## gaseous Ge(CF3), name: (trifluoromethyl)germanium
G0W0@ωB97X-D3(BJ)//ωB97X-D3(BJ) results
remark: not checked against measurements
binding energy of occupied level 13, counted from the highest, with levels of like energy grouped: 23.1 eV
binding energy of occupied level 14, counted from the highest, with levels of like energy grouped: 37.8 eV
binding energy of occupied level 15, counted from the highest, with levels of like energy grouped: 40.2 eV

## zinc-blende ZnS, S on the Zn site (S_Zn), most favourable atomic arrangement for each defect charge
DFT-r2SCAN results
remark: not checked against measurements
(0/+1) thermodynamic transition level above the valence band edge: 0.28 eV
pressure derivative of the (+1/0) level position above the valence-band maximum: -37 meV/GPa
pressure coefficient of the energy separation from the (+1/0) level up to the CBM: 96 meV/GPa

## pristine Pt(111) surface, reaction ZnEt* → Zn* + Et* (further dissociation; following ZnEt2 → ZnEt* + Et*; the grafted Zn is bonded to three Pt of the surface), in-plane supercell area 1.07 nm²
transition-state theory on rev-vdW-DF2//r²SCAN+rVV10 results
remark: not checked against measurements; its electronic state is in doubt
log10[k(100 °C)/s⁻¹]: 3.0
log10[k(200 °C)/s⁻¹]: 4.9
log10[k(300 °C)/s⁻¹]: 6.2
log10[k(400 °C)/s⁻¹]: 7.1

## wurtzite AlN [P63mc], Mg on Al's site next to a vacancy of Al, net spin 2 μB at charge 0 and 3 μB at charge -1
DFT-r2SCAN results
remark: the spin is unsure; may be a broken-symmetry spin state; such barriers missed their lab check, and real ones can be far lower
ΔE_b for hole capture, q = -1 (classical, from potential energy curves along the configuration coordinate): 0.13 eV
Marcus-theory energy barrier to hole capture, initial charge -1: 0.12 eV

## hydroxylated anatase TiO2(001) surface (4.7 terminal OH/nm²), Hf atom (bonded to 3 N and 5 C) of intact adsorbed HfCp(NMe2)3, adsorption density 0.78 nm⁻²
r²SCAN ΔSCF on r²SCAN+rVV10 geometries results
remark: its lab check passed, but had no case like this; the real surface's full reconstruction is left out; its calibration, in a metal, may not carry over; at best metastable, as a reacted form is lower; less sure for a transition metal in a compound
binding energy E_b of the hafnium 4f7/2 level with respect to the vacuum level of the surface without adsorbates (calibrated to one measured line): 21.16 eV

## RuAl [Pm-3m, no. 221], pair of substitutional titanium atoms on the Al sublattice, CsCl-type structure, 108-site supercell, pair separation 5.20 Å, ideal site separation 5.17 Å, 1 shared host neighbour(s)
PBEsol on rescaled r²SCAN geometries results
remark: not checked against measurements
binding energy (positive for attraction): -0.033 eV

## clean 4H-SiC(11-20) after uptake of 14.9 HF/nm², 1.07 nm² slab cell
r²SCAN+rVV10 results
remark: a rebuilt layer, which a real surface needn't reach
average Bader charge before modification on lifted surface C bonded to 2 added H: -2.78 e
mean q_Bader(C) after modification, lifted surface C bonded to 2 added H atoms: -1.56 e

## amorphous In-Zn-O with In:Zn = 5:1, O atom (bonded to 4 In at 2.10 to 2.49 Å), sample 6, generated by quenching, no defect introduced
HSE06 on r²SCAN geometries results
remark: such values missed their lab check; a learned potential made the glass
¹⁷O quadrupolar coupling constant C_Q: -3.27 MHz

## amorphous In-Ga-O with In:Ga = 1:1, In atom (bonded to 6 O; 3.10 Å from the defect) at an O vacancy holding two H (charge 0; as two H on metals; the missing O was bonded to 2 In and 1 Ga; nearest metals Ga at 1.7 Å, In at 2.2 Å, In at 2.2 Å, In at 3.6 Å and Ga at 3.7 Å)
DFT-r2SCAN results
remark: not checked against measurements; a learned potential made the glass; with the core hole its sign may differ
In 1s XPS binding energy shift (initial-state approximation) referenced to the mean of all In sites in the defect-free film: 0.19 eV
initial-state In 1s core-level binding energy shift relative to the same atom in the defect-free structure: -0.03 eV

## clean surface of HfO2 in the amorphous phase, reacted HF (split into F (on Hf) and H (on O)), adsorption density 0.84 nm⁻²
r²SCAN on r²SCAN+rVV10 geometries results
remark: one small patch, and a learned potential made the glass; other products may be lower
adsorbate-induced vacuum level shift relative to the adsorbate-free surface: -0.03 eV

## gaseous LiC11H25N2Si, the monomer of Li2(C11H25N2Si)2 (C11H25N2Si has SMILES CC(C)[N-][Si](C)(C)CN1CCCCC1), from the crystal structure (C2/c, Z = 2, primitive cell)
rev-vdW-DF2 results
electric dipole moment: 5.52 D

## amorphous In-Ga-Zn oxide (In:Ga:Zn = 1:1:2), O atom (bonded to 1 Ga and 3 Zn; 3.53 Å from the defect) at interstitial H (charge +1; as a hydroxyl; nearest metals Ga at 2.5 Å, In at 2.6 Å, In at 2.7 Å, Ga at 2.9 Å and Zn at 3.0 Å)
DFT-r2SCAN results
remark: not checked against measurements; a learned potential made the glass; without the cell's charged background, about 0.2 eV higher per unit of positive charge; with the core hole its sign may differ
O 1s XPS binding energy shift (initial-state approximation) referenced to the mean of all O sites in the defect-free film: 0.57 eV
initial-state O 1s core-level binding energy shift relative to the same atom in the defect-free structure: -0.01 eV